First-principles data

- amorphous Si3N4 film surface with NH2 and NH site densities of 4.3 and 4.3 nm⁻², respectively, MoO2Cl2 adsorbed on a full inhibitor layer of octylphosphonic acid (bound by OctPO3H2 + NH2* → PC8H18O3* + NH3; 4.3 per nm²), cell footprint 1.16 nm²: rev-vdW-DF2//r2SCAN+rVV10 (remark: not checked against measurements; one patch of a glass that a learned potential made; the slab has a lower form) energy change on adsorption of the intact molecule (negative if bound) -0.28 eV
- amorphous HfO2 with 6.7 OH per nm², reaction O-H* + LaCp3 → O-La(C5H5)2* + CpH (LaCp3 = tris(cyclopentadienyl)lanthanum), 1.19 nm² cell, gas at 10 Pa: transition-state theory on rev-vdW-DF2//r2SCAN+rVV10 (remark: this method missed its lab check on sticking probabilities; one patch of a glass that a learned potential made) log10 of the site-normalized net reaction rate in s⁻¹ at 150 °C, with competing channels neglected 4.1, log10 of the site-normalized net reaction rate in s⁻¹ at 250 °C, with competing channels neglected 4.1, log10 of the site-normalized net reaction rate in s⁻¹ at 350 °C, with competing channels neglected 4.0, log10 of the site-normalized net reaction rate in s⁻¹ at 450 °C, with competing channels neglected 3.8